* YAl$_3$C$_3$ (R3m): r2SCAN magnetic moment per atom 0.00 μB per atom
* Ta$_2$MnB$_2$ (P4/mbm): r2SCAN magnetic moment per atom 0.00 μB per atom
* MnV3O6 (P1): r2SCAN+U magnetic moment per atom 0.00 μB per atom
* Ti$_2$MoPb (P4$_2$/mmc): r2SCAN magnetic moment per atom 0.44 μB per atom